Simulation summary

Within r2SCAN, In$_3$GaAl$_2$Sb$_6$ (P2) is found to have a calculated widest gap near the Fermi level of 0.610 eV and a calculated gap between filled and empty levels of 0.610 eV. Hf-site Zr in 1T-hafnium ditelluride (substitution level 1/9) was studied in rVV10, where its density of states within about 0.4 eV of the Fermi level equals 0.281 states/eV per atom. Within PBEsol, RhPt$_8$Pd$_2$ (001) (C2/m) (17.8 Å thick film) is found to have a work function of 5.14 eV. A neutral Sn vacancy in HfRhSn (P$\bar{6}$2c) (supercell size: 36 atoms) was studied in r2SCAN, where its density of states within about 0.4 eV of the Fermi level equals 0.414 states/eV per atom. Within HSE06, the (100) surface of CdHg2S3 (Cmc21) (6.2 Å film) is found to have an electron affinity of 3.87 eV. Within MS-B86bl, Pd-site Pt (11-fold site) in BaPd$_4$B (Pnma) (substitution level 1/16) is found to have a density of states within about 0.4 eV of the Fermi level of 0.294 states/eV per atom. Cd$_2$HgSSe$_2$ (110) (Cmc2$_1$) (12.8 Å thick film) was studied in PBEsol, where its electron affinity equals 4.64 eV. An atomically thin sheet of HfSn$_3$S$_4$Se$_4$ (Cm) (2 layers thick) was studied in r2SCAN+rVV10+SOC, where its ionization energy equals 6.44 eV. Within PBEsol, a neutral Ti vacancy (next to 2 C and 4 N) in Ti$_4$CrCN$_4$ (C2/m) (supercell size: 30 atoms) (remark: not the ground state; doubtful: the average over energy may be far from the value at the Fermi level itself, and can even change the other way) is found to have a density of states within about 0.4 eV of the Fermi level of 0.308 states/eV per atom. Within N12, LaCoIrGe$_2$ (I$\bar{4}$m2) is found to have a density of states within about 0.4 eV of the Fermi level of 0.671 states/eV per atom. Within HSE06, a neutral Sc interstitial in CaSc2In9 (P4/mmm) (24-atom cell) is found to have a density of states within about 0.4 eV of the Fermi level of 0.403 states/eV per atom. Within PBEsol, Fe$_2$Mo (10$\bar{1}$0) (P6$_3$/mmc) (4.0 Å thick film) is found to have a net magnetic moment of 1.21 μB/atom.